{"formula": "rhombohedral InS", "sg": "No. 166", "xc": "PET-OMat-S (machine-learned potential)", "remark": "doubtful: it includes the strain energy of another functional's geometry", "heat of formation [eV per atom]": -0.53, "measured": "InS (Pnnm): formation enthalpy = -138.1 kJ/mol, or -0.7157 eV/atom (298.15 K)"}
{"formula": "orthorhombic Sc2HfO", "sg": "No. 65", "xc": "BEEF-vdW", "volume per atom [Å3/atom]": 17.4}
{"formula": "double perovskite Ba2CdWO6", "sg": "Fm-3m", "xc": "r²SCAN+SOC", "volume per atom [Å3/atom]": 14.6}
{"formula": "tetragonal K3Cd2Cl7", "sg": "No. 139", "xc": "r²SCAN", "volume per atom [Å3/atom]": 29.0}